Calculated properties

At the DFT-r2SCAN level, a (100)-oriented perovskite gadolinium manganite surface (remark: on (100), with the saddle 0.97 eV below the gas) shows a barrier to splitting gaseous H2O in the try's functional of 0.00 eV. At the the study of a molecule's splitting in DFT (r2SCAN, on a path from the gas that only a learned potential relaxed) level, a (001)-oriented orthorhombic calcium titanium trioxide surface (Pnma) (remark: on (001)) shows a barrier to splitting gaseous H2O in the try's functional of 0.00 eV.